DFT results

## amorphous In-Ga-Zn-O (In:Ga:Zn = 3:2:1), O atom (bonded to 3 In; to 3 In and 1 Ga without the defect; 2.65 Å from the defect) at an O vacancy (charge +2; the missing O was bonded to 4 In; nearest metals In at 2.3 Å, In at 2.4 Å, In at 2.6 Å, In at 2.7 Å and Ga at 3.3 Å)
r2SCAN results
remark: not checked against measurements; a learned potential made the glass; the structure isn't a minimum in HSE06; without the cell's charged background, about 0.2 eV higher per unit of positive charge; with the core hole its sign may differ
O 1s binding energy shift in the initial-state approximation, relative to the O mean in the pristine film: 0.28 eV
ΔEB(O 1s, initial state) with respect to the same site in the defect-free cell: 0.17 eV

## Ni (Fm-3m), (331) surface, unreconstructed, vicinal to (111)
RPBE on rescaled PBEsol geometries results
remark: not checked against measurements
work function φ: 4.43 eV
measured: Ni (fcc, Fm-3m): work function = 5 eV (photoelectric)

## zinc-blende GaP (F-43m), N on P's site next to interstitial H, charge -1, C2v symmetry, local vibrational mode: the 6th highest of 6
r2SCAN results
remark: the cell may be too small
ω_harm: 425 1/cm
harmonic vibrational frequency with the defect's ¹⁴N replaced by ¹⁵N: 415 1/cm

## MgO (Fm-3m), Al on Mg's site next to N on O's site, in its lowest form at each charge
HSE06 results
remark: the pair may not be bound; the supercell may bias an open shell's anisotropy; not checked against measurements
variation in defect formation energy with Fermi level at the top of the valence band, charge state +2, isotropic volume change of -1.5%: 41 meV
variation in defect formation energy with Fermi level at the top of the valence band, charge state +2, isotropic volume change of +1.5%: -42 meV
formation energy relative to the unstrained crystal at -2% biaxial strain in the (001) plane, most stable orientation, defect charge +2, Fermi energy at the valence band edge: 146 meV
formation energy relative to the unstrained crystal at +2% biaxial strain in the (001) plane, most stable orientation, defect charge +2, Fermi energy at the valence band edge: -74 meV
change in defect formation energy at -1% strain under uniaxial stress along [110] for charge state +2, most favorable orientation, Fermi level at the VBM: 66 meV
change in defect formation energy at +1% strain under uniaxial stress along [110] for charge state +2, most favorable orientation, Fermi level at the VBM: 62 meV

## amorphous form of Ga₂O₃, O atom (bonded to 3 Ga; 3.97 Å from the defect) (the higher in coupling of 2 such) at an O vacancy holding one H (charge -1; as H on metal; the missing O was bonded to 3 Ga; nearest metals Ga at 1.7 Å, Ga at 1.9 Å, Ga at 2.1 Å, Ga at 3.1 Å and Ga at 3.3 Å)
r2SCAN results
remark: such values missed their lab check; a learned potential made the glass; metals trap two of the electrons; includes a lasting rearrangement of the glass
C_Q(¹⁷O): 5.78 MHz
ηQ: 0.11

## alpha-GaN, defect pair of a lithium-on-gallium substitution and an aluminum-on-gallium substitution, charge -1, spin 1/2, about C1 symmetry, nucleus: Ga with 4 N at 1.93 to 1.97 Å, 1.94 Å from the atom with the most spin
PBEsol on HSE06 geometries results
remark: the isotropic part lacks core polarization
isotropic hyperfine parameter a(⁶⁹Ga): -68.0 MHz
⁶⁹Ga anisotropic hyperfine parameter b (A∥ = a + 2b): -1.09 MHz

## 4H-SiC (P63mc), F on C's site next to Ge on Si's site, 4H polytype, charge -1, C1 symmetry, atom: the defect's F, with 1 Si as neighbours
r2SCAN results
maximum eigenvalue of the atom's 3×3 on-site Hessian block (all other atoms frozen): 24.4 eV/Å²
middle eigenvalue of the on-site force-constant matrix with all other atoms held fixed: 7.23 eV/Å²
self-force constant along the softest principal axis with the rest of the lattice frozen: 2.48 eV/Å²

## α-cristobalite SiO₂(101) surface with 4.9 single silanol groups per nm², band of the Hf-N stretch of N bonded to two C and Hf (mixed with the N-C stretch of CH2 bonded to C and N; the 2nd highest in wavenumber of 3 such; one mode per cell) at the reacting site after the step O-H* + Hf(NEtMe)4 → O-Hf(NEtMe)3* + HNEtMe, 1.6 nm² cell
r²SCAN+rVV10 results
remark: such values missed their lab check in r2SCAN+rVV10; the product may have lower forms
harmonic vibrational wavenumber ν̃: 519 1/cm
ν̃_harm with H replaced by ²H: 466 1/cm

## amorphous In-Ga-Zn-O (In:Ga:Zn = 5:1:6), Zn atom (bonded to 4 O; 3.70 Å from the defect) at an O vacancy with one H 2.7 Å away (charge -1; as H on metal; the missing O was bonded to 1 In and 3 Zn; the metals nearest to the vacant site are Zn at 1.6 Å, Zn at 1.8 Å, In at 2.0 Å, Zn at 2.2 Å and Zn at 3.1 Å)
HSE06 on r²SCAN geometries results
remark: such values missed their lab check; a learned potential made the glass; it may ionize in a larger cell; metals trap two of the electrons, and in HSE06 such forms are almost never as stable as charge +1; the sign means little, as η is near 1
QCC C_Q for Zn-67: -18.9 MHz

## reaction TiO(CH3CH(CH3)O)3* → TiO(CH3CH(CH3)O)2* + CH3CH(CH3)O* on N/Ti-terminated TiN(100)
RPBE//rev-vdW-DF2 results
remark: this method puts whole depositions too far uphill
energy change of the surface reaction, each species adsorbed on its own: 0.32 eV

## a-InGaZnO₄ (low density, 5.24 g/cc), O atom (bonded to 2 In and 2 Zn; 3.36 Å from the defect) at an O vacancy with one H 2.5 Å away (charge -1; as H on metal; the missing O was bonded to 2 In and 2 Zn; the metals nearest to the vacant site are In at 1.7 Å, Zn at 1.8 Å, In at 2.1 Å, Zn at 2.3 Å and Ga at 3.4 Å)
HSE06 on r²SCAN geometries results
remark: such values missed their lab check; a learned potential made the glass; it may ionize in a larger cell; metals trap two of the electrons, and in HSE06 such forms are almost never as stable as charge +1
C_Q(¹⁷O): 2.17 MHz

## aqueous Ge–N bond cleavage by H2O in GeF₃-NH₂ (oxidized Ge nitride surface cluster), 3 further explicit waters, in pure water, associative path
LC-ωPBE-D3(BJ)/SMD//B3LYP-D4 results
remark: this method missed its lab check
free energy of the pre-reaction complex with respect to the isolated reactants at 25 °C: 27.7 kJ mol⁻¹
relative Gibbs energy of intermediate 1 (adduct, 25 °C, separated reactants = 0): -19.2 kJ mol⁻¹
Gibbs free energy of the second transition state (H transfer) relative to the separated reactants at 25 °C: -17.0 kJ mol⁻¹
Gibbs free energy of the second intermediate (adduct) relative to the separated reactants at 25 °C: -24.1 kJ mol⁻¹
Gibbs free energy of TS3 (2 H transfers) relative to the separated reactants at 25 °C: -19.8 kJ mol⁻¹
G(INT3, adduct) − G(separated reactants) at 25 °C: -53.7 kJ mol⁻¹

## amorphous In-Ga-Zn-O (In:Ga:Zn = 5:1:3), O atom (bonded to 2 In and 2 Zn at 2.11 to 2.21 Å), defect-free, quenched sample 5
r²SCAN with semicore states results
remark: such values missed their lab check; a learned potential made the glass
C_Q(¹⁷O): 3.96 MHz

## cubic ZnTe, iron-on-zinc substitution, net spin 4 μB at charge 0 and 3 μB at charge -1
DD-r²SCAN results
mass-weighted atomic displacement between the relaxed 0 and -1 charge states: 1.91 amu^½ Å
largest single-atom relaxation between charge states 0 and -1: 0.05 Å

## GaSb-I, defect pair of a tellurium-on-antimony substitution and a silicon-on-antimony substitution, charge 0, Cs symmetry, local vibrational mode: the 3rd highest of 3
PBEsol at r²SCAN's lattice results
harmonic wavenumber for a supercell of 64 lattice sites with single-k-point sampling: 329 1/cm

## C1 Ta2 (No. 164), sodium diffusing by the vacancy mechanism, on Ta's site, paired with a vacancy of Ta
r2SCAN results
remark: not checked against measurements; activation energies built on it missed their lab check
activation energy for migration within the (001) plane: 4.13 eV
upper-bound activation energy for migration in three dimensions: 6.83 eV
highest saddle-point energy for solute jumps, relative to the most stable solute–vacancy pair: 2.62 eV

## clean Y₂O₃(111) surface of the bixbyite phase, reaction Y(dmae)* + Hdmae(g) → Y(dmae)2* + H* (on O) (dmae = 2-dimethylaminoethoxide) at a top Y atom (originally bonded to 5 O), 1.94 nm² cell
r²SCAN+rVV10 results
remark: not checked against measurements; a state may be metastable
reaction energy for uptake of the ligand: -2.14 eV

## a-In-Ga-O (cation ratio In:Ga = 1:1), O atom (bonded to 2 In and 1 Ga; 2.93 Å from the defect) at interstitial H (charge +1; as a hydroxyl; nearest metals Ga at 2.3 Å, Ga at 2.4 Å, Ga at 2.7 Å, Ga at 2.8 Å and In at 2.9 Å)
r2SCAN results
remark: not checked against measurements; a learned potential made the glass; without the cell's charged background, about 0.2 eV higher per unit of positive charge; with the core hole its sign may differ
O 1s binding energy shift in the initial-state approximation, relative to the O mean in the pristine film: 0.02 eV
ΔEB(O 1s, initial state) with respect to the same site in the defect-free cell: 0.15 eV

## a-Ga-Zn-O (cation ratio Ga:Zn = 2:1), O atom (bonded to 2 Ga and 1 Zn; 2.82 Å from the defect) at an O vacancy (charge +2; the missing O was bonded to 2 Ga and 1 Zn; nearest metals Ga at 2.3 Å, Ga at 2.5 Å, Ga at 2.6 Å, Zn at 3.1 Å and Ga at 3.4 Å)
r2SCAN results
remark: such values missed their lab check; a learned potential made the glass
C_Q(¹⁷O): 6.33 MHz
ηQ: 0.34

## single rhodium adatom supported on monolayer PtS₂ in the 1T phase
r²SCAN+rVV10 results
adatom–S bond length (shortest) at the lowest-barrier diffusion transition state: 2.24 Å
Δz from the clean surface's topmost atom, at the saddle point of the hop with the lowest activation energy: 1.34 Å
Bader charge at the transition state of the lowest-barrier hop: 0.34 e
magnitude of the Hirshfeld atomic spin population N↑ − N↓ of the adatom at the easiest hop's saddle point: 0.81 μ_B

## Ni2Al3 (P-3m1), Si on Al's site, the lowest of the inequivalent sites, rich limits set by the pure elements or spontaneous vacancies, ignoring other compounds
PBEsol on r²SCAN geometries results
remark: not checked against measurements
defect formation energy of dissolved Si, Ni-rich chemical potentials, bulk Si reference: -1.16 eV
defect formation energy of dissolved Si, Al-rich chemical potentials, bulk Si reference: -0.12 eV

## Cl in-diffusion at Co/Si-terminated CoSi₂(110), 1.2 Cl atoms/nm², from its most stable site on the surface to that up to 2.15 Å deep
RPBE + harmonic transition-state theory on rescaled rev-vdW-DF2 geometries and vibrations results
remark: not checked against measurements; a lower route may have been missed; the saddle leads to a state with a displaced host atom
rate constant at 200 °C expressed as log₁₀(k/s⁻¹): -56.6
rate constant at 300 °C expressed as log₁₀(k/s⁻¹): -44.6
rate constant at 400 °C expressed as log₁₀(k/s⁻¹): -36.1

## In-P cleavage by aqueous acetic acid in an In(OH)₂(H₂O)-PH₂ cluster representing InP, 3 further explicit waters, etchant at 1 mol/L, a path on which the metal first binds the new group
LC-ωPBE-D3(BJ)/SMD//B3LYP-D4 results
remark: this method missed its lab check; includes the metal's uptake of water; the metal may hold too few waters
G(TS4) − G(separated reactants) for In-O cleavage at 25 °C: -4.2 kJ mol⁻¹
Gibbs energy of the fourth intermediate relative to the separated reactants, with the bond whole and a new group other than water on the metal, 25 °C: -11.8 kJ mol⁻¹
ΔG of TS5 (In–P cleavage) vs. separated reactants at 25 °C: -3.5 kJ mol⁻¹
relative free energy of the product complex (PC) at 25 °C, with the sum of the isolated reactants set to zero: -16.5 kJ mol⁻¹

## a-Ga-Zn-O (cation ratio Ga:Zn = 1:1), Ga atom (bonded to 4 O; 3.91 Å from the defect) at an O vacancy holding one H (charge +1; as H on metal; the missing O was bonded to 2 Ga and 1 Zn; nearest metals Ga at 1.8 Å, Zn at 2.0 Å, Ga at 3.1 Å, Ga at 3.5 Å and Zn at 3.6 Å)
LAK on r²SCAN geometries results
remark: such values missed their lab check; a learned potential made the glass
NQCC C_Q for Ga-71: 24.6 MHz